First-principles data

| formula | symmetry | functional | result |
|---|---|---|---|
| BaIn(BO<sub>3</sub>)F<sub>2</sub> | P6<sub>3</sub>/m, No. 176 | r2SCAN + SOC | valence-band spin-splitting energy 0.00 meV; linear spin-splitting coefficient for holes 0.00 eV Å; spin splitting of the conduction band 0.00 meV; conduction-band spin-splitting coefficient α 0.00 eV Å |
| KBeAsO<sub>4</sub> | I-4, No. 82 | r2SCAN + SOC | valence-band spin-splitting energy 0.00 meV; spin splitting of the conduction band 0.00 meV |
| Cs<sub>2</sub>CdZnCl<sub>6</sub> | Fm-3m, No. 225 | r2SCAN + SOC | valence-band spin-splitting energy 0.00 meV; linear spin-splitting coefficient for holes 0.00 eV Å; spin splitting of the conduction band 0.00 meV; conduction-band spin-splitting coefficient α 0.00 eV Å |
| Mg<sub>2</sub>GaO<sub>2</sub>(BO<sub>3</sub>) | Pbam, No. 55 | r2SCAN + SOC | valence-band spin-splitting energy 0.00 meV; linear spin-splitting coefficient for holes 0.00 eV Å; spin splitting of the conduction band 0.00 meV; conduction-band spin-splitting coefficient α 0.00 eV Å |